Formula	Case	Method	Remark	net GPC (Mo, 200 °C) [atoms/nm²]
thermal ALD cycle Mo(C$_6$H$_6$)$_2$/purge/1,3-cyclohexadiene/purge for Mo growth on Mo(110)	doses: 10 Pa for 2 s then 100 Pa for 10 s, with 5 s purges, chd: 1,3-cyclohexadiene	a mean-field microkinetic model on RPBE//rev-vdW-DF2 (worse than guessing on published processes)	this model missed its lab check; the model has no sink for the precursor's carbon, so any that stays limits growth; self-limited growth, with solid Mo2C favoured; growth that counts as self-limited may still rise with the dose	3.4